Computed values

With r²SCAN, we obtain for PrCuPb (space group P63/mmc) a resistivity times mean free path along worst axis of 64.8 ×10⁻¹⁶ Ω m².
Calculations on ZrVRu (space group Imma) with r²SCAN yield a resistivity times mean free path along worst axis of 12.9 ×10⁻¹⁶ Ω m².
Calculations on YbIr6Si4 (space group P-6m2) with r²SCAN yield a resistivity times mean free path along worst axis of 34.3 ×10⁻¹⁶ Ω m².
With r²SCAN, we obtain for Ca3RhN3 (space group Cmcm) a resistivity times mean free path along worst axis of 341 ×10⁻¹⁶ Ω m².
With r²SCAN, we obtain for Sr2AuSi3 (space group Fmmm) a resistivity times mean free path along worst axis of 142 ×10⁻¹⁶ Ω m².
Calculations on Ni5Sn7 (space group I4mm) with r²SCAN yield a resistivity times mean free path along worst axis of 22.1 ×10⁻¹⁶ Ω m².
With r²SCAN, we obtain for BaAgIn2Pb (space group I4mm) a resistivity times mean free path along worst axis of 85.0 ×10⁻¹⁶ Ω m².
With r²SCAN, we obtain for Ti5PdZn4 (space group Pmmm) a resistivity times mean free path along worst axis of 17.6 ×10⁻¹⁶ Ω m².
Calculations on SrIr2Al5 (space group Immm) with r²SCAN yield a resistivity times mean free path along worst axis of 18.3 ×10⁻¹⁶ Ω m².
With r²SCAN, we obtain for VCr3 (space group Cmcm) a resistivity times mean free path along worst axis of 13.8 ×10⁻¹⁶ Ω m² and a spin polarisation of current of 0.0 %.
Calculations on NbPd14In (space group P4/mmm) with r²SCAN yield a resistivity times mean free path along worst axis of 13.1 ×10⁻¹⁶ Ω m².
With r²SCAN, we obtain for La2Cr2C3 (space group C2/m) a resistivity times mean free path along worst axis of 64.0 ×10⁻¹⁶ Ω m².
Calculations on Nb2NiIr (space group P4/mmm) with r²SCAN yield a resistivity times mean free path along worst axis of 7.10 ×10⁻¹⁶ Ω m².
Calculations on La2Ni4InGe3 (space group P-4m2) with r²SCAN yield a resistivity times mean free path along worst axis of 24.5 ×10⁻¹⁶ Ω m².
With r²SCAN, we obtain for La3Sn5 (space group Cmcm) a resistivity times mean free path along worst axis of 34.5 ×10⁻¹⁶ Ω m².
With r²SCAN, we obtain for Pd6Pt2Sb (space group Immm) a resistivity times mean free path along worst axis of 13.9 ×10⁻¹⁶ Ω m².
With r²SCAN, we obtain for Ba2Au3Ga4Sn (space group P-4m2) a resistivity times mean free path along worst axis of 35.1 ×10⁻¹⁶ Ω m².
Calculations on Mg3Ag2Au (space group P-3m1) with r²SCAN yield a resistivity times mean free path along worst axis of 11.4 ×10⁻¹⁶ Ω m².
With r²SCAN, we obtain for Sc3Ga3Al2 (space group Cmcm) a resistivity times mean free path along worst axis of 24.0 ×10⁻¹⁶ Ω m².
With r²SCAN, we obtain for CrFeB3 (space group Cmcm) a resistivity times mean free path along worst axis of 27.0 ×10⁻¹⁶ Ω m².
Calculations on Pt2Ge (space group Pnma) with r²SCAN yield a resistivity times mean free path along worst axis of 21.6 ×10⁻¹⁶ Ω m².
Calculations on Ag3Au4In (space group I4/mmm) with r²SCAN yield a resistivity times mean free path along worst axis of 15.6 ×10⁻¹⁶ Ω m².
With r2SCAN+U, we obtain for NpAm2O6 (space group P-3m1) a resistivity times mean free path along worst axis of 39.1 ×10⁻¹⁶ Ω m² and a spin polarisation of current of 100 %.
Calculations on Ag2Zn3Al (space group C2/m) with r²SCAN yield a resistivity times mean free path along worst axis of 14.5 ×10⁻¹⁶ Ω m².
Calculations on HfCoZn (space group Cmcm) with r²SCAN yield a resistivity times mean free path along worst axis of 21.7 ×10⁻¹⁶ Ω m².
Calculations on CuMn3O8 (space group R-3m) with r2SCAN+U+rVV10 yield a resistivity times mean free path along worst axis of 140 ×10⁻¹⁶ Ω m² and a spin polarisation of current of -98 %.
Calculations on Ba2Au6ZnGa (space group R-3m) with r²SCAN yield a resistivity times mean free path along worst axis of 28.8 ×10⁻¹⁶ Ω m².
Calculations on Ba3Zn5 (space group C2/m) with r²SCAN yield a resistivity times mean free path along worst axis of 60.7 ×10⁻¹⁶ Ω m².
Calculations on RhPt2Zn4 (space group I4/mmm) with r²SCAN yield a resistivity times mean free path along worst axis of 21.9 ×10⁻¹⁶ Ω m².
With r²SCAN, we obtain for Sc3PdPt2 (space group P-3m1) a resistivity times mean free path along worst axis of 9.69 ×10⁻¹⁶ Ω m².
Calculations on Mg3In2Ga (space group Cmmm) with r²SCAN yield a resistivity times mean free path along worst axis of 10.0 ×10⁻¹⁶ Ω m².
With r²SCAN, we obtain for SrCaPd4Ge2 (space group P-6m2) a resistivity times mean free path along worst axis of 39.2 ×10⁻¹⁶ Ω m².